Calculated properties

Within HSE06, Mn3Zn2Ga2 (space group C2/m, No. 12) is found to have an average DOS within approximately ±0.2 eV of the Fermi level of 0.259 states/eV per atom, an electron spin polarization in an energy window around E_F of -36.56 % and a maximum site-projected spin moment of 3.792 μ_B. Within r2SCAN+SOC, the (100) surface of ZrNbSb (space group Pnma) (14.7 Å film) is found to have an average DOS within approximately ±0.2 eV of the Fermi level of 0.638 states/eV per atom. Within LDA, the ScMnGe(001) surface (space group I4/mmm, No. 139) (6.7 Å film) is found to have an average DOS within approximately ±0.2 eV of the Fermi level of 0.933 states/eV per atom, an electron spin polarization in an energy window around E_F of -33.40 % and a maximum site-projected spin moment of 1.474 μ_B. Within PBEsol, the ZrRhAs(010) surface (space group Pnma, No. 62) (5.9 Å film) is found to have an average DOS within approximately ±0.2 eV of the Fermi level of 0.659 states/eV per atom. Within PBEsol, the Co2PdNi2(10-11) surface (space group R-3m, No. 166) (4.4 Å film) is found to have an average DOS within approximately ±0.2 eV of the Fermi level of 1.466 states/eV per atom, an electron spin polarization in an energy window around E_F of -76.06 % and a maximum site-projected spin moment of 1.893 μ_B. CoCuAl2 (space group Fm-3m, No. 225) was studied in r2SCAN+rVV10, where its average DOS within approximately ±0.2 eV of the Fermi level equals 0.514 states/eV per atom and its mean Fermi velocity ⟨v_F⟩ equals 5.488 10⁵ m/s. the YGa3(0001) surface (space group R-3m, No. 166) (9.2 Å film) was studied in PBEsol, where its average DOS within approximately ±0.2 eV of the Fermi level equals 0.673 states/eV per atom. the MoRu3Al2(101) surface (space group P4/mmm, No. 123) (8.5 Å film) was studied in r²SCAN, where its average DOS within approximately ±0.2 eV of the Fermi level equals 0.690 states/eV per atom. Within rev-vdW-DF2, NbWMo4 (space group Cmm2, No. 35) is found to have an average DOS within approximately ±0.2 eV of the Fermi level of 0.523 states/eV per atom. the Hf2TiN(100) surface (space group Immm, No. 71) (11.3 Å film) was studied in r2SCAN+D3(BJ)-ATM, where its average DOS within approximately ±0.2 eV of the Fermi level equals 0.831 states/eV per atom. HfZr2N (space group Cmc21, No. 36) was studied in HSE06, where its average DOS within approximately ±0.2 eV of the Fermi level equals 0.416 states/eV per atom. La3GeS2 (space group Immm, No. 71) was studied in r²SCAN, where its average DOS within approximately ±0.2 eV of the Fermi level equals 0.327 states/eV per atom. Within HSE06, a (110) film of Y4RuCu3 (about 7 Å thick) is found to have an average DOS within approximately ±0.2 eV of the Fermi level of 0.615 states/eV per atom. the Ca2BiSb(11-20) surface (space group R3m, No. 160) (7.3 Å film) was studied in PBEsol, where its average DOS within approximately ±0.2 eV of the Fermi level equals 0.651 states/eV per atom. Within r²SCAN, the ZrTiPdIn(110) surface (space group P4mm, No. 99) (12.8 Å film) is found to have an average DOS within approximately ±0.2 eV of the Fermi level of 0.911 states/eV per atom. Within PBEsol, the (110) surface of VRu2Zn (space group Fm-3m) (6.3 Å film) is found to have an average DOS within approximately ±0.2 eV of the Fermi level of 0.757 states/eV per atom. Within HISS, the YbAg2Si2(100) surface (space group I4/mmm, No. 139) (8.3 Å film) (remark: doubtful) is found to have an average DOS within approximately ±0.2 eV of the Fermi level of 0.281 states/eV per atom. The (110) surface of La2ZnIn (space group P4/mmm) (8.0 Å film) was studied in r2SCAN+SOC, where its average DOS within approximately ±0.2 eV of the Fermi level equals 0.964 states/eV per atom. BaHfAs2 (space group P63/mmc) was studied in PBEsol, where its average DOS within approximately ±0.2 eV of the Fermi level equals 0.197 states/eV per atom, its G_VRH equals 39.07 GPa, its VRH-averaged elastic modulus E equals 98.83 GPa, its stiffness matrix element C11 equals 102.5 GPa, its stiffness matrix element C12 equals 45.25 GPa and its stiffness matrix element C13 equals 52.83 GPa. the CaY5Se6(010) surface (space group C2/m, No. 12) (6.0 Å film) was studied in r²SCAN, where its average DOS within approximately ±0.2 eV of the Fermi level equals 0.699 states/eV per atom. the ZrRhCuIn(110) surface (space group F-43m, No. 216) (6.8 Å film) was studied in PBEsol, where its average DOS within approximately ±0.2 eV of the Fermi level equals 0.672 states/eV per atom. Within mBEEF, the Mg4ZrAg5(110) surface (space group P4/mmm, No. 123) (9.0 Å film) (remark: doubtful) is found to have an average DOS within approximately ±0.2 eV of the Fermi level of 0.582 states/eV per atom. the LuPb2(101) surface (space group I4/mmm, No. 139) (3.6 Å film) was studied in MS-B86bl, where its average DOS within approximately ±0.2 eV of the Fermi level equals 0.682 states/eV per atom. the Cu3Au-type PtCu3(311) surface (4.4 Å film) was studied in PBEsol, where its average DOS within approximately ±0.2 eV of the Fermi level equals 0.453 states/eV per atom. Within PBEsol, the MnAlB(010) surface (space group C2/m, No. 12) (7.3 Å film) is found to have an average DOS within approximately ±0.2 eV of the Fermi level of 0.574 states/eV per atom, an electron spin polarization in an energy window around E_F of -23.69 % and a maximum site-projected spin moment of 1.919 μ_B. Within SOGGA, Co2Pt2Cu (space group Imm2, No. 44) is found to have an average DOS within approximately ±0.2 eV of the Fermi level of 1.049 states/eV per atom, an electron spin polarization in an energy window around E_F of -60.46 % and a maximum site-projected spin moment of 1.779 μ_B. Within HSE06, the (100) surface of ZrPd5Ag2 (space group I4/mmm) (4.0 Å film) (remark: doubtful) is found to have an average DOS within approximately ±0.2 eV of the Fermi level of 0.247 states/eV per atom. Within r²SCAN, Pd5Ag4Zn (space group P4/mmm, No. 123) is found to have an average DOS within approximately ±0.2 eV of the Fermi level of 0.335 states/eV per atom. Pd5Au2Zn2 (space group C2/m) was studied in PBEsol, where its average DOS within approximately ±0.2 eV of the Fermi level equals 0.455 states/eV per atom. Within r2SCAN+SOC, Ta3MoSi2 (space group Fmm2, No. 42) is found to have an average DOS within approximately ±0.2 eV of the Fermi level of 0.700 states/eV per atom. the IrCo2Ga(110) surface (space group F-43m, No. 216) (6.2 Å film) was studied in r2SCAN+rVV10, where its average DOS within approximately ±0.2 eV of the Fermi level equals 0.589 states/eV per atom, its electron spin polarization in an energy window around E_F equals -51.96 % and its maximum site-projected spin moment equals 2.306 μ_B. the Ag5Sn(100) surface (space group Cmmm, No. 65) (8.4 Å film) was studied in PBEsol, where its average DOS within approximately ±0.2 eV of the Fermi level equals 0.276 states/eV per atom.